r2SCAN meta-GGA run on Ni at the Σ7 (321)[-111] symmetric tilt grain boundary in fcc Rh, one solute atom per 0.81 nm² (remark: this method missed its lab check) finished: energy change on moving the solute from a substitutional site in bulk Rh to the most stable segregation site = -0.23 eV